Compound & Case & Theory & Remark & Ru-Ru bond length (min) [Å] & Largest bond length d(Ru–Ru) [Å] & d(Ru–Mo_ads) [Å] \\
\hline
adsorbate-free Ru (0001) facet & surface Ru atom (bonded to 9 Ru, and to Mo of the adsorbate; 0.1 Å below the adsorbate-free surface's top heavy atom) beside intact adsorbed MoO2Cl2, coverage 0.99 per nm² & r2SCAN+rVV10 & partly dissociated, with a bond stretched by over 18%; at best metastable, as a reacted form is lower & 2.50 & 2.75 & 2.44 \\